ωB97M-V/SMD//B3LYP-D4 run on Zn–O bond scission in Zn(OH)(H2O)2–OZn(OH)(H2O)2 by the OH⁻ ion in water (cluster model of In-, Ga-, Zn- or Sn-based oxides like IGZO or ITO), hydrolytic pathway, 1 M etchant, 3 added explicit waters (remark: this method missed its lab check; the metal has fewer neighbors than in many solids, so may react far more easily than its film; the metal may hold too few waters; ωB97M-V's barriers on metals are below measured ones; forms with a further bridge, which can be much lower, were left out) finished: in vacuo electronic energy contribution to the free energy of activation at 25 °C = 53.1 kJ/mol, continuum solvation correction ΔΔG_solv to the free-energy barrier at 25 °C = -9.3 kJ/mol, ΔZPVE term in ΔG‡ (25 °C) = -3.2 kJ/mol, thermal correction to ΔH‡ at 25 °C (ZPE not included) = -1.3 kJ/mol, entropic contribution (−TΔS‡) to the Gibbs free energy of activation at 25 °C = 2.7 kJ/mol
HSE06 on r²SCAN geometries run on amorphous Ga2O3, O atom (bonded to 3 Ga; 3.77 Å from the defect) at interstitial H (charge +1; as a hydroxyl; nearest metals Ga at 2.4 Å, Ga at 2.6 Å, Ga at 2.6 Å, Ga at 3.1 Å and Ga at 3.4 Å) (remark: such values missed their lab check; a learned potential made the glass; includes a lasting rearrangement of the glass) finished: ¹⁷O quadrupole coupling constant (C_Q) = 6.01 MHz
r²SCAN ΔSCF on HSE06 geometries run on SiO2 on Si0.5Ge0.5(001) strained to Si, Si atom (bonded to 3 Si at 2.34 to 2.36 Å and 1 Ge at 2.40 Å; 2.0 Å into the Si0.5Ge0.5 from the interface) in a stack (remark: atoms' shifts narrowly missed their lab check; one small model of the interface; the alloy is an ordered stand-in; the frozen core made Si's shifts 12% too large in test molecules) finished: ΔBE(Si 2p) vs. the Si0.5Ge0.5 interior mean = -0.13 eV
DD-PBE0 on HSE06 geometries run on monoclinic ZrO2, pair made of a H interstitial defect and a H interstitial defect (H_i–H_i), charge -1, spin 1/2, about C1 symmetry, nucleus: Zr with 7 O at 2.06 to 2.28 Å, 3.32 Å from the atom with the most spin (remark: hardly checked against measurements for such a metal; this charge is never the stable one; the orbital term is left out, and may be large; the isotropic part lacks core polarization) finished: Zr-91 spin-dipolar hyperfine constant A_dip (A∥ = A_iso + 2A_dip) = -1.29 MHz